| compound | case | theory | result |
|---|---|---|---|
| Si(100)(2×1)-H, one H atop each dimer atom | etch step (*Si)2(*SiH)SiF + HF(g) + H2O(g) → (*Si)2SiF2 + *SiH2 + H2O(g) (HF breaking the Si-Si dimer bond, with H2O as the proton's relay), 1.18 nm² surface cell | r2SCAN+rVV10 | ZPE correction to the activation energy from the adsorbed state -0.05 eV; zero-point contribution to the energy of the transition state above the separated reactants 0.12 eV; ZPE correction to the coadsorption energy of the two reactant molecules before reaction 0.16 eV; ΔZPE of reaction (separated reactants → separated products) 0.03 eV |
| α-cristobalite SiO2(101) with 4.9 single silanols per nm² | reaction O-Sn(NMe2)3* + H2O → O-Sn(NMe2)2(OH)* + HNMe2 (co-reactant's ligand exchange; following O-H* + Sn(NMe2)4 → O-Sn(NMe2)3* + HNMe2; the grafted Sn is bonded to one O of the surface), 1.63 nm² cell | r2SCAN+rVV10 | ZPE correction to the activation barrier, relative to the adsorbed state -0.05 eV; zero-point vibrational contribution to the energy of the activated complex, relative to the separated reactants 0.05 eV; ZPE contribution to the adsorption energy of the precursor state before reaction 0.11 eV; ΔZPE of reaction (separated reactants → separated products) 0.08 eV |